Computed values

Formula, Space group, Case, Method, Remark, Result
PuFeAl, "C2/m, #12", -, "r²SCAN, with independent particles", -, film's extinction coefficient k at 365 nm 2.68; film's refractive index n at 365 nm 2.39
Ti2Sn3, "Cmce, #64", -, r2SCAN, -, volume 20.9 Å³/atom
Nb4GeC2, Cmcm, -, "phonons alone in PBEsol, at 300 K, with spin-orbit coupling", -, "phonon-limited resistivity at 300 K, with spin-orbit coupling 42.66 μΩ cm; mean free path of electrons at 300 K, with spin-orbit coupling 4.5 nm"
La2UTc2, "C2/c, #15", -, "Meep, on r²SCAN+rVV10", -, contrast of the mask's dense lines 92.1 %; mask's difference in best focus between two pitches 10.9 nm
Pr2Au3In5, "Cmc2_1, #36", -, r2SCAN, -, volume 23.6 Å³/atom
tavorite-type V(PO4)F, -, "temperature: 300, mass of: V, mass: 200.0", "Boltzmann equation in the hybrid HSE06, with V's mass set to 200", without scattering by spins, "mean lattice thermal conductivity at 300 K by the Boltzmann equation in HSE06, with one element's mass changed 8.58 W/(m K); lattice thermal conductivity in its best direction at 300 K by the Boltzmann equation in HSE06, with one element's mass changed 11.62 W/(m K); lattice thermal conductivity in its worst direction at 300 K by the Boltzmann equation in HSE06, with one element's mass changed 4.29 W/(m K); ratio of the best direction's lattice thermal conductivity to the worst's at 300 K by the Boltzmann equation in HSE06, with one element's mass changed 2.71; mean lattice thermal conductivity with one isotope of each element at 300 K by the Boltzmann equation in HSE06, with one element's mass changed 8.59 W/(m K); lattice thermal conductivity along a at 300 K by the Boltzmann equation in HSE06, with one element's mass changed 11.43 W/(m K)"
Hg2ZnSe3, "Imm2, #44", (010) face, r2SCAN, -, surface energy 0.20 J/m2
MgZn4O5, "Cm, #8", temperature: 300, HSE06, -, lattice thermal conductivity in its best direction at 300 K by the Boltzmann equation in HSE06 32.66 W/(m K); mean lattice thermal conductivity with one isotope of each element at 300 K by the Boltzmann equation in HSE06 29.84 W/(m K); share of the heat-carrying phonons' scattering that is by four-phonon collisions at 300 K by the Boltzmann equation in HSE06 7.6 %; free path beyond which half of the heat is carried at 300 K by the Boltzmann equation in HSE06 189.2 nm; lattice thermal conductivity along a at 300 K by the Boltzmann equation in HSE06 24.84 W/(m K); lattice thermal conductivity along b at 300 K by the Boltzmann equation in HSE06 32.66 W/(m K)